Simulation summary

| crystal | space group | method | wave-like tunneling fraction of the lattice thermal conductivity at 300 K from the Boltzmann transport equation with r2SCAN [%] | ratio of maximum to minimum directional lattice thermal conductivity at 300 K from the Boltzmann transport equation with the r2SCAN functional | r2SCAN BTE phonon thermal conductivity κph in the direction of poorest heat conduction at 300 K [W m-1 K-1] | average phonon broadening relative to mode frequency at 300 K from the BTE with the r2SCAN functional [%] | direction-averaged lattice contribution to the thermal conductivity at 300 K from Boltzmann transport theory at the r2SCAN level [W m-1 K-1] | r2SCAN orientationally averaged lattice thermal conductivity κ_lat for 20 nm grains at 300 K [W m-1 K-1] |
|---|---|---|---|---|---|---|---|---|
| Al₂CaO₄ | Cmcm | Boltzmann equation in r²SCAN | 17.63 | 2.15 | 3.37 | 4.93 | 5.20 | 3.95 |